Calculated properties

Compound  Space group  Case  Theory  Remark  Result
a-Ga-Zn-O (cation ratio Ga:Zn = 1:2)  -  O atom (neighbours Zn at 1.80 Å (which has 3 O), Ga at 1.89 Å (4 O), Zn at 1.99 Å (5 O), Zn at 2.16 Å (4 O); 3.59 Å from the defect) at an O vacancy (charge +2; the missing O was bonded to 1 Ga and 3 Zn; nearest metals Zn at 2.5 Å, Zn at 2.7 Å, Zn at 2.8 Å, Zn at 2.9 Å and Ga at 3.0 Å)  LAK ΔSCF on r2SCAN geometries  not checked against measurements; a learned potential made the glass; includes a lasting rearrangement of the glass; without the cell's charged background, about 0.2 eV higher per unit of positive charge  O 1s XPS binding energy shift vs. the mean over O atoms in the defect-free film -0.01 eV
monoclinic ZrO2  P21/c  Nb on Zr's site next to Sc on Zr's site, charge +1, spin 1/2, about C1 symmetry, nucleus: Zr with 7 O at 2.06 to 2.26 Å, 2.26 Å from the atom with the most spin  DD-PBE0 on HSE06 geometries  a lower, rearranged state exists; the isotropic part lacks core polarization  anisotropic component (A∥ − A_iso)/2 of the ⁹¹Zr hyperfine tensor 0.41 MHz
Ge/Ce co-substituted Pca2₁ ZrO2 (Ge on 3.12% of cation sites, Ce on 3.12% of cation sites)  -  stress-free, one Zr30GeCeO64 SQS, homogeneous ferroelectric reversal along the tetragonal-mediated path  GGA-PBEsol  not checked against measurements  switching barrier E_b 20.0 meV per formula unit; E_reversed − E_initial (dopants fixed in place) -4.3 meV per formula unit; spontaneous polarisation along c, taken as half the switched charge 48.3 μC/cm2
first transition state in the aqueous cleavage of the Si-O bond of Si(CH3)(OH)2-OSiH3 (a cluster model of a low-k organosilicate) by acid hydrolysis with H3O⁺  -  2 further explicit waters, etchant at 1 mol/L, associative path; at this point: Si-O forms and H transfer  ωB97M-V/SMD//B3LYP-D4  -  Wiberg index of the scissile Si–O bond to the leaving group 0.46; central Si atomic charge (IAO) 1.80 e; IAO-derived partial atomic charge on the O being displaced -0.84 e; WBI of the forming Si–O bond 0.23
orthorhombic TiSi2  Cmcm  N-vacancy pair (N_i–V_Ti)  r²SCAN  -  defect relaxation volume (216-site supercell) -1.1 Å^3; distance from the point-defect atom to the closest silicon atom 1.79 angstrom; distance from the N defect atom to the center of the vacant site 1.52 angstrom; Bader net charge of the nitrogen atom forming the defect -2.33 e
hexagonal TiB2  P6/mmm  Zn incorporated on the Ti sublattice (Zn_Ti)  r²SCAN  not checked against measurements; may not be converged with the cell's size  solution energy of Zn relative to bulk Zn and bulk Ti 5.01 eV
monoclinic HfO2  P21/c  Y-H pair (Y_Hf–H_i), spin magnetic moments of 0 and 1 μB in charge states 0 and -1, respectively  HISS  one charge is never the lowest (negative U); such values missed their lab check  relaxation energy in charge state 0, from the equilibrium geometry of charge state -1 1.14 eV; dimensionless Huang–Rhys coupling constant S for the defect relaxing in charge state 0 from its charge -1 geometry 29; effective mode energy in charge state 0, one-dimensional 0/-1 configuration coordinate 34 meV; effective mode energy in charge state -1, one-dimensional 0/-1 configuration coordinate 31 meV
bare (0001) surface of θ-TaN ending in an Ta layer  -  ordered monolayer of the amine C10H6F17N (R-NH2 → RNH2*, R = 1H,1H,2H,2H-perfluorodecyl), surface density 3.36 molecules per nm², 1 in each cell  r2SCAN+rVV10 on rev-vdW-DF2 geometries  this kind of calculation missed its lab check; such changes were mostly too negative  Φ_coated − Φ_uncoated -1.55 eV
gaseous HfOBr2  -  name: dibromooxohafnium  G0W0@ωB97X-D3(BJ)//ωB97X-D3(BJ)  not checked against measurements  BE of occupied level 1 (levels counted from the highest, degeneracies grouped) 11.0 eV; BE of occupied level 2 (levels counted from the highest, degeneracies grouped) 11.4 eV; BE of occupied level 3 (levels counted from the highest, degeneracies grouped) 11.7 eV; BE of occupied level 4 (levels counted from the highest, degeneracies grouped) 12.1 eV; BE of occupied level 5 (levels counted from the highest, degeneracies grouped) 12.6 eV; BE of occupied level 6 (levels counted from the highest, degeneracies grouped) 13.0 eV
reaction Ru(acac)2(CO)2* + O* → Ru(acac)2(CO)* + CO2* on Ru(0001) precovered with 5.0 O per nm²  -  1.59 nm² cell, acac: acetylacetonate  optB88-vdW//rev-vdW-DF2  the same calculation in rev-vdW-DF2 missed its lab check on clean surfaces' barriers; the barrier may be too low, as DFT didn't follow the whole path; DFT didn't follow the whole path  energy barrier measured from the isolated adsorbed reactants 1.53 eV
first intermediate in the aqueous cleavage of the Si-Si bond of Si(OH)3-Si(SiH3)2GeH3 (a cluster model of SiGe) by water  -  3 further explicit waters, in pure water, associative path; at this point: adduct  ωB97M-V/SMD//B3LYP-D4  -  Wiberg bond index (WBI) for the Si-Si bond to the departing group 0.83; central Si atomic charge (IAO) 1.57 e; IAO-derived partial atomic charge on the Si being displaced -0.25 e
cubic Al4Sb3As  P-43m  Ba incorporated on the Al sublattice (Ba_Al), ordered phase of the alloy  HSE  -  nearest-neighbour distance d_NN of Ba (neighbour: As), charge +1 2.96 angstrom; magnitude of the Ba displacement from its lattice site for defect charge +1 1.01 angstrom; nearest-neighbour distance d_NN of Ba (neighbour: As), charge 0 2.97 angstrom; magnitude of the Ba displacement from its lattice site for defect charge 0 0.94 angstrom; nearest-neighbour distance d_NN of Ba (neighbour: As), charge -1 3.04 angstrom; magnitude of the Ba displacement from its lattice site for defect charge -1 0.87 angstrom